amorphous In₀.₄₆Ga₀.₂₄Zn₀.₂Sn₀.₁O₁.₄₅ by r2SCAN+rVV10 (remark: a learned potential made the glass; this method failed its lab check; its conductivities tend to be low) → AF thermal conductivity at 100 K 0.446 W/mK, AF thermal conductivity at 150 K 0.580 W/mK, AF thermal conductivity at 200 K 0.671 W/mK, AF thermal conductivity at 250 K 0.733 W/mK, AF thermal conductivity at 400 K 0.827 W/mK, AF thermal conductivity at 500 K 0.855 W/mK
amorphous Co₀.₈₆Zr₀.₁₄ by DFT (r2SCAN) (remark: a learned potential made the glass; some cells are partly ordered) → harmonic phonon specific heat at 100 K 0.230 J g⁻¹ K⁻¹, harmonic phonon specific heat at 150 K 0.302 J g⁻¹ K⁻¹, harmonic phonon specific heat at 200 K 0.337 J g⁻¹ K⁻¹, harmonic phonon specific heat at 250 K 0.355 J g⁻¹ K⁻¹, harmonic phonon specific heat at 300 K 0.366 J g⁻¹ K⁻¹, harmonic phonon specific heat at 400 K 0.377 J g⁻¹ K⁻¹